First-principles data

When the reaction Zn-O + NH3 → Zn-NH2 + H-O of one molecule with one Zn-O bond in amorphous phase of Zn₂SiO₄ (at one 3.35 Å bond picked for a low transition state, with the attacked Zn bonded to 3 O, and the leaving O to 1 Si and 2 Zn at angles of 65°, 113° and 139° to the bond, in the product) is calculated with r²SCAN+rVV10 (remark: a learned potential made the glass; other bonds change too; the attacked bond doesn't fully break), the Bader charge of the attacked Zn is 1.28 e, the Bader charge of the leaving O is -1.49 e, the Bader charge of the molecule's N is -1.31 e and the Bader charge of the transferred H is 0.69 e.
We ran r²SCAN+rVV10 on the reaction Zn-O + HCl → Zn-Cl + H-O of one molecule with one Zn-O bond in amorphous InGaZnO4 (at one 2.05 Å bond picked for a low transition state, with the attacked Zn bonded to 4 O, and the leaving O to 2 Ga and 2 Zn at angles of 99°, 113° and 126° to the bond, in the product) (remark: a learned potential made the glass; other bonds change too; the molecule falls apart with no barrier) and found that its Bader charge of the attacked Zn is 1.27 e, its Bader charge of the leaving O is -1.31 e, its Bader charge of the molecule's Cl is -0.65 e and its Bader charge of the transferred H is 0.61 e.
We ran r²SCAN+rVV10 on the reaction Zn-O + H2 → Zn-H + H-O of one molecule with one Zn-O bond in amorphous phase of ZnSnO₃ (at one 2.07 Å bond picked for a low transition state, with the attacked Zn bonded to 4 O, and the leaving O to 3 Zn and 1 Sn at angles of 97°, 111° and 125° to the bond, in the product) (remark: a learned potential made the glass; reducing the cations instead may be far more favourable) and found that its Bader charge of the attacked Zn is 1.20 e, its Bader charge of the leaving O is -1.27 e, its Bader charge of the molecule's attacking H is -0.40 e and its Bader charge of the transferred H is 0.58 e.